Computed values

| Crystal | Case | Theory | Remark | Result |
|---|---|---|---|---|
| diamond (C) | N on a lattice site, net spin moment: 0 μB for charge +1, 1 μB for charge 0 | DD-r2SCAN | - | generalised configuration coordinate offset ΔQ between the +1 and 0 charge states 1.44 amu^½ Å; largest single-atom relaxation between charge states +1 and 0 0.25 angstrom |
| silver (100) surface, bare before adsorption, with 6.0 × 10¹⁴ F atoms/cm² adsorbed | removal of one surface atom as Ag(g), cell area 1.33 nm² | RPBE//r2SCAN+rVV10 | not checked against measurements; an upper bound | energy of removal at the most favourable site found, using surface ligands where any are needed 2.09 eV |
| reaction Al(Me-amd)Cl* → Al(Me-amd)* + Cl* on Al-terminated Ni2Al3(10-11) | Me-amd: N,N'-dimethylacetamidinate | harmonic transition-state theory on r2SCAN+rVV10//rev-vdW-DF2 | the same calculation in rev-vdW-DF2 missed its lab check on barriers | decadic logarithm of the forward rate coefficient in s⁻¹ at 200 °C 2.9; decadic logarithm of the forward rate coefficient in s⁻¹ at 300 °C 4.6; decadic logarithm of the forward rate coefficient in s⁻¹ at 400 °C 5.8; log10 of the backward rate constant in site⁻¹ s⁻¹ at 300 °C and unit coverages 6.6 |
| [Co(H2PO4)(H2O)5]²⁺ + H2PO4⁻ = [Co(H2PO4)2(H2O)4]⁺ + H2O (aqueous) | ligand, in any protonation state: phosphate | LC-ωPBE-D3(BJ)/SMD//B3LYP-D4 with no outer waters | the same calculation in ωB97M-V/SMD missed its lab check; the method's mean absolute error on like measurements is 10.4 log units | binding constant expressed as log10 K at 25 °C 11.9 |
| α-cristobalite SiO2(101) with 4.9 single silanols per nm² | band of the Si-O stretch of OH bonded to Si (mixed with the motion of the slab's own bonds; the higher in wavenumber of 2 such; 2 modes per cell) at the reacting site after the step O-SiMe3* + AlMe3 → O-AlMe2* + SiMe4 (earlier: SiMe3(NMe2) binds at O-H and loses NMe2 as HNMe2), 1.6 nm² cell | r2SCAN+rVV10 | such values missed their lab check in r2SCAN+rVV10; the product may have lower forms | intensity-weighted band center in the harmonic approximation 978 1/cm; harmonic frequency with H replaced by D 953 1/cm |
| gas-phase ligand-exchange reaction TaHBr4 + BH3 → TaH2Br3 + BH2Br | - | collision-limit rate theory on ωB97M-V//ωB97X-D3(BJ) | not checked against measurements; no saddle was found, and the real rate may be far lower | upper bound on log₁₀(k∞/k_coll) at 100 °C -6.2; upper bound on log₁₀(k∞/k_coll) at 200 °C -4.7; upper bound on log₁₀(k∞/k_coll) at 300 °C -3.7; upper bound on log₁₀(k∞/k_coll) at 400 °C -3.0 |
| the reaction CH3OH* → CH3* + OH* on Mo(110) precovered with 1.8 CH2CHCHCH2 per nm² | 1.12 nm² cell | harmonic transition-state theory on rev-vdW-DF2 | this method missed its lab check on clean surfaces' barriers; the layer has a lower arrangement that the search missed | decadic logarithm of the forward rate coefficient in s⁻¹ at 200 °C 4.4; decadic logarithm of the forward rate coefficient in s⁻¹ at 300 °C 6.1; decadic logarithm of the forward rate coefficient in s⁻¹ at 400 °C 7.3; log10 of the backward rate constant in site⁻¹ s⁻¹ at 300 °C and unit coverages -11.2 |
| F loss from SiFI3* to give SiI3* and F* on Si-terminated C49-TiSi2(021) (a axis shortest, b axis longest) | - | harmonic transition-state theory on r2SCAN+rVV10//rev-vdW-DF2 | the same calculation in rev-vdW-DF2 missed its lab check on barriers; the surface itself rearranges; an adsorbate has partly split; the path may rise further; only an estimate, as no saddle converged | log10 of the backward rate constant in site⁻¹ s⁻¹ at 300 °C and unit coverages 2.1 |